{"formula": "indium gallium zinc oxide", "sg": "P2/m", "case": "W incorporated on the In sublattice (W_In), Ga and Zn ordered in rows, charge +3, on the In site with 6 O at 2.15 to 2.21 Å, atom: In with 7 O at 2.09 to 2.55 Å, 3.4 Å from the defect", "xc": "r2SCAN", "ground-state q_Bader(In) [e]": 1.94, "defect-induced change in the Bader charge on indium [e]": 0.00}
{"formula": "bixbyite In2O3", "sg": "Ia-3", "case": "Br on O's site, charge +3, atom: In with 4 O at 2.04 to 2.11 Å and 1 Br at 2.57 Å, 2.6 Å from the defect", "xc": "r2SCAN", "ground-state q_Bader(In) [e]": 1.82, "defect-induced change in the Bader charge on indium [e]": -0.11}